DFT results

Within r2SCAN+rVV10//rev-vdW-DF2, CH3NCCH2 adsorbed on Al-terminated Ni2Al3(10-11) (remark: the same calculation in rev-vdW-DF2 missed its lab check on binding energies) is found to have a G_ads (harmonic), 10 Pa, 200 °C of -1.93 eV, a G_ads (harmonic), 10 Pa, 300 °C of -1.63 eV and a G_ads (harmonic), 10 Pa, 400 °C of -1.33 eV.
CH3F adsorbed on Al/Cu-terminated η2-CuAl(001) (axes b < c < a) was studied in optB88-vdW//rev-vdW-DF2 (remark: the same calculation in rev-vdW-DF2 missed its lab check on binding energies), where its G_ads (harmonic), 10 Pa, 200 °C equals 0.64 eV, its G_ads (harmonic), 10 Pa, 300 °C equals 0.85 eV and its G_ads (harmonic), 10 Pa, 400 °C equals 1.06 eV.
Within r2SCAN+rVV10//rev-vdW-DF2, H2O adsorbed on Rh(100) (remark: the same calculation in rev-vdW-DF2 missed its lab check on binding energies) is found to have a G_ads (harmonic), 10 Pa, 200 °C of 0.37 eV, a G_ads (harmonic), 10 Pa, 300 °C of 0.57 eV and a G_ads (harmonic), 10 Pa, 400 °C of 0.77 eV.